DFT results

HfTi2Fe (P4/mmm) by GGA-PBE → near-Fermi-level density of states (DOS, window half-width ≈ 0.2 eV) 1.029 states/eV per atom, average Fermi velocity 3.064 10⁵ m/s
hcp Zr, (0001) facet, 7.8 Å thin film by revPBE → near-Fermi-level density of states (DOS, window half-width ≈ 0.2 eV) 1.816 states/eV per atom
TiNbSi4 (F222) by GGA-PBE → near-Fermi-level density of states (DOS, window half-width ≈ 0.2 eV) 0.256 states/eV per atom
rhombohedral HfZrCO (No. 160) by r2SCAN meta-GGA → near-Fermi-level density of states (DOS, window half-width ≈ 0.2 eV) 0.264 states/eV per atom, average Fermi velocity 7.065 10⁵ m/s